Computed values

the (001) α-Ge surface (18.7 Å film, hydrogen-capped) was studied in PBEsol, where its surface energy relative to the bulk and H2 molecules equals 0.611 J/m².
Within r2SCAN, the (110) zinc-blende Si0.5Ge0.5 surface (F-43m) (3.9 Å film, hydrogen-capped) is found to have a surface energy relative to the bulk and H2 molecules of 0.216 J/m².
The (110) surface of 3C-SiC (F-43m) (4.6 Å film, hydrogen-capped) was studied in LDA (remark: doubtful: it includes the strain energy of another functional's geometry), where its surface energy relative to the bulk and H2 molecules equals -0.183 J/m².
Within PBE, the (001) surface of Si (C2/m) (4.7 Å film, hydrogen-capped) is found to have a surface energy relative to the bulk and H2 molecules of -0.007 J/m².